Computed values

crystal, symmetry, case, functional, electronic density of states near the Fermi level (within about 0.2 eV) [states/eV per atom], free-carrier plasma energy averaged over all directions [eV], intraband plasma frequency ω_p (E ∥ ab) [eV], Drude plasma energy ħω_p along the c axis [eV], "product of resistivity and electron mean free path, averaged over directions [10⁻¹⁶ Ω m²]", resistivity–mean free path product in the basal plane [10⁻¹⁶ Ω m²]
BaAgSi, P63/mmc, on the lattice of BaCuSi, GGA-PBEsol, 0.588, 4.765, 5.624, 2.208, 14.30, 10.88